Simulation summary

[AK13] InAl3P2As2 (Amm2), +3.6% uniaxial strain along [100]: calculated band gap = 2.4 eV
[r2SCAN] BrClSr (No. 166): static dielectric constant = 8
[PET-OMAD-S (machine-learned potential)] SnSr2Te3 (No. 71): formation energy = -1.2 eV per atom
[PBEsol] CrMnNb2 (No. 225): density of states within about 0.2 eV of the Fermi level = 0.795 states/eV per atom, mean Fermi velocity = 4.008 10⁵ m/s, shear modulus (Hill average) = 85.56 GPa, Young's modulus (Hill average) = 228.4 GPa, elastic constant C11 = 419.7 GPa, elastic constant C12 = 135.5 GPa
[r2SCAN0] AsIn6NP4 (No. 146): calculated band gap = 1.4 eV
[r2SCAN] Al3AsNP (No. 44): calculated smallest direct gap = 0.869 eV
[r2SCAN] CuV (No. 221), on the lattice of VRu (remark: without LO-TO splitting): highest zone-center phonon frequency = 178 cm⁻¹
[HSE06] BaSbAsO6 (P312): mean electron effective mass = 0.43 electron masses
[rVV10] Ga4S2SeTe (No. 8), +1% biaxial strain in the (100) plane: volume = 26 Å³ per atom
[HSE06] Ta5Rh (P4/mmm), +1% biaxial strain in the (001) plane (remark: without LO-TO splitting): highest zone-center phonon frequency = 189 cm⁻¹
[r2SCAN] Sr3La2O6 (I4/mmm): formation energy = -3.0 eV per atom
[PBEsol+D3(BJ)] CuGa5O8 (No. 216): volume = 10 Å³ per atom